DFT results

DFT (r2SCAN) gives Cd5S3Se2 [R3m] (remark: without LO-TO splitting) a highest zone-center phonon of 291 cm-1.